evGW0@PBEsol gives Sn4AsI5 (C2/m, #12) a calculated band gap of 0.7 eV.
In the lab, Mo2N (phase not stated) shows a band gap of 0 eV (a metal, no gap). DFT (LDA) gives Mo2N (P-31m, #162) a calculated band gap of 0.0 eV.
hybrid DFT (HSE06) predicts that Be3Hg2ZnS6 (P3m1, #156) has a calculated band gap of 1.3 eV.
r2SCAN+rVV10+SOC predicts that Ti6HfNb2In3 (Cmmm, #65) ((001) biaxial strain, ε = +2.4%) has a calculated band gap of 0.0 eV.
hybrid DFT (HSE06) predicts that PdPt3Zn4 (P4/mmm, #123) has a calculated band gap of 0.0 eV.
hybrid DFT (HSE06) gives InAl3N2P2 (P3m1, #156) (same cell size and shape as GaAl3N2P2) a calculated band gap of 0.5 eV.
DFT (LDA) predicts that In2Ti2O7 (C2/m, #12) ((001) biaxial strain, ε = -3%) has a calculated band gap of 3.1 eV.
HSE03 gives Hf2SnC (R3m, #160) a calculated band gap of 0.0 eV.